Simulation summary

MoGaO4 [I41/a] by DFT (r2SCAN) => density ρ 6.540 g/cm³, mean nearest-neighbour distance 1.896 Å, lattice constant a 4.858 Å, unit cell dimension c 9.883 Å, average distance from Ga to its 8 nearest neighbors 2.240 Å